DFT results

formula & symmetry & system & method & remark & result \\
\hline
a vacancy of O at the 180° domain wall on (010) in polar orthorhombic (Pca21) HfO2 & - & with the tetragonal pattern kept and the polar layers in register, charge 0, defect at (0.25, 0.25, 0.25) of the non-polar parent's cell, 4-fold O site, one defect per 53 Å² of wall & r²SCAN on r²SCAN+rVV10 geometries & not checked against measurements & binding energy to the wall (positive if they attract) -0.002 eV; size of its energy difference between the two domains 0.000 eV \\
N adatom overlayer on Ru(0001) & - & 1.02 nm² cell & r²SCAN+rVV10//rev-vdW-DF2 & - & mean formation energy per adsorbate (13.8 per nm², against N2(g)) -0.08 eV; mean formation energy per adsorbate (15.7 per nm², against N2(g)) 0.18 eV \\
P63mc phase of ZnO incorporating 2.6×10²¹ F atoms per cm³ in place of 6.25% of its O atoms & - & periodic array of neutral dopants, at the undoped r2SCAN lattice, no spin-orbit coupling & DFT-r2SCAN & the same calculation in HSE06 missed its lab check & Fermi level above the valence band edge 2.781 eV; rise of the absorption edge 1.778 eV; optical effective mass of the electrons 0.594 m_e; unscreened plasma energy 2.48 eV \\
Cu & #225 & complex of an interstitial O atom and a substitutional P_Cu defect, 108-site supercell, 3.98 Å apart, sharing 1 host neighbour, O beside 6 Cu & RPBE on rescaled r²SCAN geometries & not checked against measurements; may not be converged with the k-mesh & binding energy (positive if they attract) -0.002 eV \\
BeO & #186 & IDB* inversion domain boundary on (10$\bar{1}$0), under 3% compressive strain along the plane's normal, counting the work against that constant stress & DFT-r2SCAN & - & expansion normal to the fault 0.014 Å \\
amorphous InGaZnO_x (In/Ga/Zn molar ratio 4/1/1) & - & O atom (bonded to 2 In and 1 Ga; 3.09 Å from the defect) at an O vacancy holding one H (charge -1; as H on metal; the missing O was bonded to 1 In and 2 Ga; nearest metals Zn at 1.7 Å, In at 1.8 Å, In at 2.3 Å, In at 2.4 Å and Ga at 3.5 Å) & LAK on r²SCAN geometries & such values missed their lab check; a learned potential made the glass; metals trap two of the electrons, and in HSE06 such forms are almost never as stable as charge +1 & quadrupole coupling C_Q of ¹⁷O 3.53 MHz \\
clean Cu(111) vs. amorphous HfO$_2$ with 6.7 OH/nm² & - & initial uptake of HfCl4 after the inhibitor trimethoxy(phenyl)silane (100 Pa; a layer with a one-molecule gap in each cell wherever it stays), precursor at 10 Pa & transition-state theory on r²SCAN+rVV10 (no better than guessing on published processes) & this method missed its lab check on sticking probabilities; first steps on ideal surfaces, not a film's selectivity; one patch of a glass that a learned potential made; the limits are for a further step that takes 1 s or no time; this approach missed its lab check on selectivity; uptake on HfO2 is rough & lower limit of log10 of the uptake rate on Cu(111) over that on HfO2 (150 °C) -3.0; lower limit of log10 of the uptake rate on Cu(111) over that on HfO2 (250 °C) -5.5; lower limit of log10 of the uptake rate on Cu(111) over that on HfO2 (350 °C) -7.2; upper limit of log10 of the uptake rate on Cu(111) over that on HfO2 (150 °C) 0.0; upper limit of log10 of the uptake rate on Cu(111) over that on HfO2 (250 °C) 0.0; upper limit of log10 of the uptake rate on Cu(111) over that on HfO2 (350 °C) 0.0 \\
Zr$_5$AgPb$_3$ & #193 & r2SCAN structure & r²SCAN + Boltzmann transport with a constant mean free path & not checked against measurements & transverse orbital magnetoresistance Δρ/ρ (averaged over three axes, with field times mean free path at 100 T nm) 4.7 %; transverse orbital magnetoresistance Δρ/ρ (averaged over three axes, with field times mean free path at 1000 T nm) 94 %; longitudinal orbital magnetoresistance Δρ/ρ (averaged over three axes, with field times mean free path at 100 T nm) 2.5 %; longitudinal orbital magnetoresistance Δρ/ρ (averaged over three axes, with field times mean free path at 1000 T nm) 37 % \\